crystal  space group  system  measured  method  remark  γ_surf [J m⁻²]
titanium (0001)  P6/mmm, #191  9.3 Å thick layer  Ti (P63/mmc): mean surface energy 1.7 J/m²  MEAM (force field)  -  1.86
MgBC (11-20)  P-6m2, #187  10.0 Å thick layer  -  PET-OMat-S (machine-learned potential)  -  1.34
aluminum antimonide (110)  F-43m, #216  13.2 Å thick layer  -  PBE  -  0.55
ordered KCl0.5Br0.5 (11-20)  R-3m, #166  6.9 Å thick layer  -  PBE  -  0.24
α-quartz SiO2  P3221  (0001) surface, 5.5 Å film  SiO2 (quartz, P3121): mean surface energy 0.78 J/m² (powder)  r2SCAN+rVV10  doubtful: it includes the strain energy of another functional's geometry  2.58
manganese selenite (100)  Pnma, #62  12.0 Å thick layer  -  PBEsol  not the ground state  0.48
Pt2Sn3 (0001)  P63/mmc, #194  6.5 Å thick layer  -  PBEsol  -  0.88
NiPtGeSi (100)  Pmn21, #31  7.1 Å thick layer  -  PBEsol  -  1.71
theta-TaN  P-6m2  (11-20) surface, 7.4 Å film  -  PET-OMat-S (machine-learned potential)  -  2.61
ordered NiGe0.5Si0.5 (100)  P21, #4  14.0 Å thick layer  -  PW91  doubtful: it includes the strain energy of another functional's geometry  0.62
TiAl2 (001)  I41/amd, #141  12.1 Å thick layer  -  PBE  -  1.67
Ti3CN2 (001)  Immm, #71  13.6 Å thick layer  -  PET-OMat-S (machine-learned potential)  -  2.47